At the r2SCAN level, Sr2RhRuO6 (R-3, No. 148) shows a m(Rh) of 0.22 μB, a m(Ru) of 1.45 μB and a m(O) of 0.13 μB.

According to r2SCAN, CoRuTe4 (P2_1/c, No. 14) has a m(Co) of 1.18 μB and a m(Ru) of -0.06 μB.

At the r²SCAN+U+rVV10 level, MnTeF2 (R-3m, No. 166) shows a m(Mn) of 4.26 μB and a m(F) of 0.09 μB.

According to r²SCAN+rVV10, BaAg2CrSe4 (I222) has a m(Cr) of 2.23 μB and a m(Se) of -0.07 μB.

According to r²SCAN+U, cyanochroite (K2Cu(SO4)2·6H2O) has a m(Cu) of 0.78 μB.

At the r2SCAN level, CeEuOS2 (P4/nmm, No. 129) shows a m(Ce) of 0.49 μB, a m(Eu) of 6.51 μB and a m(O) of -0.04 μB.

At the r²SCAN+rVV10 level, SrPuCl4 (C2/c, No. 15) shows a m(Pu) of 5.37 μB.

According to r²SCAN+U+rVV10, Rb2LiTiBr6 (C2/m, No. 12) has a m(Ti) of 0.88 μB.

According to r2SCAN, Y5Rh4Ir (P4/mmm, No. 123) has a m(Ir) of 0.21 μB.

At the r²SCAN+U level, Ni2PaTeO8 (Cmmm) shows a m(Ni) of 1.57 μB and a m(Pa) of -0.04 μB.

At the r²SCAN+rVV10 level, K3NpZr2Te6 (P-1, No. 2) shows a m(Np) of 3.86 μB and a m(Zr) of 0.56 μB.

According to r2SCAN, CrFe3 (Fm-3m) has a m(Cr) of -2.11 μB.

According to r2SCAN, GaCrRhO6 (P4_2nm, No. 102) has a m(Cr) of 1.51 μB and a m(Rh) of -0.63 μB.

According to r²SCAN+U+rVV10, Cr(SO4)2 (C2/m) has a m(Cr) of 2.02 μB.

At the r2SCAN level, CrNi3Rh12 (P4/mmm) shows a m(Cr) of -2.64 μB.

According to r2SCAN, ScMgZrZn (P4mm, No. 99) has a m(Zr) of 0.27 μB.

At the r²SCAN+U+rVV10 level, NiBrCl2 (P-1, No. 2) shows a m(Ni) of 1.67 μB.

At the r2SCAN level, MnFeB2 (Pmn2_1, No. 31) shows a m(Mn) of 2.21 μB and a m(Fe) of 2.11 μB.

At the r2SCAN level, Sc4Ge2Sb (I-42d) shows a m(Sc) of 0.16 μB and a m(Ge) of -0.04 μB.

According to r2SCAN, Sc2FeRu3 (R-3m, No. 166) has a m(Sc) of -0.18 μB, a m(Fe) of 2.70 μB and a m(Ru) of 0.06 μB.

According to r²SCAN+U, RbMnPuO6 (P312, No. 149) has a m(Mn) of 2.58 μB, a m(Pu) of 1.39 μB and a m(O) of -0.10 μB.

At the r2SCAN level, Fe5Co4Ge (C2/m, No. 12) shows a m(Ge) of -0.04 μB.

According to r²SCAN+rVV10, KCeHg2Br8 (P-1, No. 2) has a m(Ce) of 1.01 μB.

According to r²SCAN+U, Na2CaUF8 (I-4m2, No. 119) has a m(U) of 1.70 μB.

According to r2SCAN, SrCo2P2N (I4/mmm, No. 139) has a m(Co) of 0.35 μB.

At the r2SCAN level, TiVMnFe (P4mm, No. 99) shows a m(Ti) of -0.96 μB, a m(V) of -1.70 μB, a m(Mn) of 2.37 μB and a m(Fe) of 2.24 μB.

At the r²SCAN+U+rVV10 level, CuCoBrCl3 (P1, No. 1) shows a m(Cu) of 0.56 μB, a m(Co) of 2.61 μB and a m(Br) of 0.13 μB.

At the r2SCAN level, MnTi2Se2S2 (C2/m, No. 12) shows a m(Mn) of 4.15 μB, a m(Ti) of -0.60 μB and a m(Se) of 0.06 μB.

At the r2SCAN level, MnIn4SnS8 (R3m, No. 160) shows a m(Mn) of 4.28 μB.

At the r2SCAN level, Ra2CdReO6 (Fm-3m, No. 225) shows a m(Re) of 0.45 μB.

At the r2SCAN level, MnPd4Au4 (I4/mmm, No. 139) shows a m(Mn) of 4.30 μB, a m(Pd) of 0.08 μB and a m(Au) of 0.03 μB.

According to r2SCAN, Ba14SrMg (Amm2) has a m(Mg) of -0.10 μB.